First-principles data

Q: What does transition-state theory on r2SCAN+rVV10 with PBEsol's prefactor give for a single Au adatom at a square-microfacet (A-type) step on the Pt(111) surface (remark: this method missed its lab check on barriers; the slab's magnetism may be an artefact)?
A: The rate per path of descending the step by a hop (25 °C) is 2.5e+09 s⁻¹, the rate per path of descending the step by a hop (100 °C) is 8.4e+09 s⁻¹ and the rate per path of descending the step by a hop (250 °C) is 3.3e+10 s⁻¹.

Task: estimate the HSE06 result for a H interstitial adjacent to a vacant P site in GaP (charge -1, spin 1/2, about Cs symmetry, nucleus: P with 4 Ga at 2.35 to 2.39 Å, 2.39 Å from the atom with the most spin, mean of 2 alike) (remark: the isotropic part lacks core polarization).
Answer: principal ³¹P hyperfine value (smallest in size) 87.4 MHz, principal ³¹P hyperfine value (middle in size) 90.3 MHz and principal ³¹P hyperfine value (largest in size) 131 MHz

Q: What does HSE06 on r2SCAN geometries give for Ge (Fd-3m) with V on 1.56% of the Ge sites (6.8×10²⁰ cm⁻³) (periodic array of neutral dopants, at the undoped r2SCAN lattice, no spin-orbit coupling, conduction band edge taken at L) (remark: not checked against measurements)?
A: The mean energy of the second-lowest majority-spin V d level in the conduction band (above the valence band edge) is 1.17 eV, the bottom of the second-lowest majority-spin V d level in the conduction band (above the valence band edge) is 1.17 eV, the top of the second-lowest majority-spin V d level in the conduction band (above the valence band edge) is 1.17 eV, the filling of the second-lowest majority-spin V d level in the conduction band is 0.0 % and the share on V of the second-lowest majority-spin V d level in the conduction band is 28 %.

Task: estimate the r2SCAN result for interstitial Ni in monoclinic HfO2 (P21/c) (net spin 1 μB at charge +1 and 0 μB at charge 0) (remark: a lower electronic state was found; such energies were too low in their lab check).
Answer: vertical photoionization energy (electron release from charge 0) 2.87 eV

Q: What does PW6B95-D3(BJ)//ωB97X-D3(BJ) give for the reactant complex of the gas-phase protolysis MoBr4 + (CH3)3CNH2 → Mo((CH3)3CNH)Br3 + HBr (triplet) (remark: not checked against measurements)?
A: The enthalpy at 298 K relative to the separated reactants is -95.8 kJ/mol.

Task: estimate the HSE06 result for S replacing O adjacent to Li replacing Ga in monoclinic Ga2O3 (charge +1, spin 1/2, on the Ga site with 4 O at a mean 1.84 Å and the O site with 3 Ga at a mean 1.91 Å, about C1 symmetry, nucleus: S with 1 O at 1.59 Å, 1 Ga at 2.38 Å and 1 Li at 2.47 Å, part of the defect and with the most spin) (remark: this charge is never the stable one).
Answer: quadrupole coupling eQVzz/h of ³³S 47.0 MHz, field-gradient asymmetry η 0.62, net spin on the atom (in its Voronoi cell) 0.661 electrons, net s spin on the atom (in its PAW sphere) 0.017 electrons, net p spin on the atom (in its PAW sphere) 0.430 electrons and net d spin on the atom (in its PAW sphere) 0.006 electrons

Q: What does optB88-vdW//rev-vdW-DF2 give for the reaction CH3CH2I* → CH3CHI* + H* on Rh(111) precovered with 3.0 CH2CHCH2 per nm² (1.01 nm² cell) (remark: the same calculation in rev-vdW-DF2 missed its lab check on clean surfaces' barriers; the barrier may be too high, as the path starts above the reactants' lowest state; any barrier to entering the layer is left out)?
A: The energy of the transition state relative to the gas-phase reactant is 0.06 eV.

Q: What does PBEsol on HSE06 geometries give for Li on Al's site next to a vacancy of N in wurtzite AlN (P63mc) (charge -2, spin 1/2, about Cs symmetry, nucleus: Al with 3 N at 1.92 to 1.96 Å, 2.99 Å from the atom with the most spin, mean of 2 alike) (remark: the sign means little, as η is near 1)?
A: The quadrupole coupling eQVzz/h of ²⁷Al is -4.38 MHz.

Q: What does r2SCAN molecular dynamics give for the F primary knock-on atom (PKA) in AlF3 (α-AlF3, 2 Al neighbours, 176-atom supercell at 0 K, PKA ≈3° off a bond axis pointing towards that neighbour, 3° from the closest bond direction, 124° from c, impact parameter 0.1 Å with the Al atom 1.8 Å ahead, single trajectory at E_PKA = 56.3 eV) (remark: the pseudopotentials are a few % off in the closest collision)?
A: The distance of the struck atom from its site (at 30.42 fs) is 0.61 Å, the distance of the struck atom from its site (at 45.33 fs) is 0.86 Å, the distance of the struck atom from its site (at 68.13 fs) is 0.90 Å, the distance of the struck atom from its site (at 102.16 fs) is 0.17 Å, the distance of the struck atom from its site (at 151.21 fs) is 0.41 Å and the distance of the struck atom from its site (at 227.48 fs) is 0.25 Å.

Task: estimate the r2SCAN ΔSCF result for a vacant N site adjacent to Be replacing B in c-BN (charge +2, atom: Be with 3 N at 1.57 to 1.58 Å, part of the defect) (remark: such values missed their lab check, which had only other elements; functionals differ on Be's initial-state shifts).
Answer: initial-state part of the Be 1s shift (relative to Be on B's site at charge -1) 2.82 eV and final-state (screening) part of the Be 1s shift (relative to Be on B's site at charge -1) 0.14 eV

Q: What does HSE06 give for an interstitial H atom near the interface of HfO2 with GaN(0001) (depth 5.1 Å in GaN from interface 2 (N-polar (000-1) GaN/HfO2), q = +1: bonded to 1 N, q = -1: bonded to 3 Ga) (remark: one site in one model; this method missed its lab check)?
A: The effective correlation energy U (charge 0) is -2.44 eV.

Task: estimate the rev-vdW-DF2 result for ZrI* dissociation into Zr* and I* on the Si-terminated ZrSi2 (021) slab, axes labelled so that c < a < b.
Answer: Zr-I distance in the transition state (breaking bond) 4.31 Å, magnitude of the transition state's imaginary frequency (rigid slab) 51 cm-1, net Bader charge on the adsorbate in the transition state 0.56 e and zero-point correction to the forward barrier -0.01 eV